Calculated properties

Formula; Symmetry; System; Theory; Remark; Result
intermetallic ZrNbW; Imma; -; r2SCAN; -; volume per atom 19 Å³ per atom
L12 ScIr3; Pm-3m; -; r2SCAN; -; volume per atom 15 Å³ per atom
intermetallic Lu2NiAg; P4/mmm; -; r2SCAN; -; volume per atom 20 Å³ per atom
Ta2V3Si3 (tantalum vanadium silicide); I4cm; -; r2SCAN; -; heat of formation -0.6 eV per atom
TiMo; Cmmm; (010) surface; the study of adsorption in HSE06 (starting from r²SCAN's structures); -; ΔE_ads(CO) at the HSE06 level -2.829 eV
ordered Hf0.5Zr0.5O2; P21/c; -; HSE06; -; "theoretical direct gap E_g^dir 5.42 eV; crystallographic density D_x 7.29 g/cc; energy relative to competing phases 42 meV per atom"
Na2InAlTe4 (sodium indium aluminum telluride); I-4; -; HSE06+D3; -; volume per atom 33 Å³ per atom
(100) delta′-Ti2N surface; I41/amd; -; r2SCAN; -; γ_surf 2.0 J m⁻²
CsCd4As3 (cesium cadmium arsenide); P4/mmm; -; HSE06; -; theoretical E_g 0.8 eV
Sr6ZrO8 (strontium zirconium oxide); Fm-3m; -; derived from HSE06, and from the study of doping limits (r²SCAN, against HSE06's band edges); -; energy difference between the n-type and p-type doping limits 3.73 eV
Hg7Cd8IrSe8S8; P1; -; r²SCAN+rVV10; -; bulk modulus B_0 59 GPa
Rh5GeSi2; P2/m; -; r2SCAN; -; bulk modulus B_0 201 GPa
Sc3MoN4 (scandium molybdenum nitride); P2/c; B interstitial; r2SCAN; may include the filling of a band; binding energy of an extra boron atom to the host lattice -3.43 eV
YMoN3 (yttrium molybdenum nitride); C2/c; vanadium incorporated on the Mo sublattice; r²SCAN, against HSE06's band edges; -; "donor CTL below the CB minimum 1.86 eV; acceptor charge transition level referenced to the VBM 1.12 eV; deepest defect level measured from the nearest band edge 1.12 eV"
ScAlO3 perovskite; -; -; HSE06; -; minimum direct CB1–CB2 splitting near the CBM (HSE06, up to 5 eV) 0.00 eV
ZnCoFe4O8 (zinc cobalt iron oxide); R3m; (11-20) facet, on: cation; r²SCAN+U; with the H2O split; "cation-site H2O adsorption energy -1.59 eV; cation-site adsorption energy of H2O relative to that of NH3 -0.07 eV"
Sc8Ti9RhB36 (scandium titanium rhodium boride); R-3m; (10-14) facet; PBEsol; -; γ_surf 3.3 J m⁻²
AuRuTe4 (gold ruthenium telluride); P2/m; -; r2SCAN; -; volume per atom 27 Å³ per atom
K2ZnSnTe4 (potassium zinc tin telluride); I-42m; -; r²SCAN+rVV10; -; heat of formation -0.8 eV per atom
hP6-WB2; -; NM calculation; r2SCAN; -; heat of formation -0.4 eV per atom
ScMnOs; Imma; -; r2SCAN; -; magnetic moment per atom 0.0 Bohr magnetons per atom
Th7Os3; P63mc; -; r2SCAN; another defect is cheaper; lowest antisite pair formation energy 4.06 eV
DyHfF7 (dysprosium hafnium fluoride); P21; -; r2SCAN; -; heat of formation -4.3 eV per atom
RhAl31Sb8As24; R3m; -; r²SCAN+rVV10; -; "shear modulus 38 GPa; Young's modulus E 97 GPa"